Computed values

When a neutral Hf-on-Cu antisite in Hf4CuZn3 (space group P4/mmm) (32-atom cell) is calculated with r²SCAN, the average nearest-neighbor outward relaxation at the defect site is 0.063 Å and the displacement d_max of the most displaced host atom is 0.121 Å.
We ran HSE on monoclinic Br2 C1 N2 Pb2 (space group C2/m, #12) and found that its volume is 24.0 Å³ per atom.
When neutral interstitial niobium (Nb_i) in cubic niobium fluoride Nb2F5 (space group Im-3m, #229) (cell size N_atoms = 42) is calculated with r²SCAN (remark: doubtful: the average over energy may be far from the value at the Fermi level itself, and can even change the other way), the density of states N(E) averaged over approximately EF ± 0.4 eV is 0.122 states/eV per atom.
We ran r²SCAN on substitutional indium on the silicon site (In_Si) in trigonal scandium zinc silicide Sc3Zn4Si2 (space group P31m, #157) (site fraction 1/6) and found that its ΔE_sub is 0.97 eV.